DFT results

According to r2SCAN, HfRhSi (P-62m) (on the lattice of HfRhGe) has an average nearest-neighbor distance of 2.602 Å and a mean distance d_avg of the 9 nearest atoms from the Si site of 2.667 Å.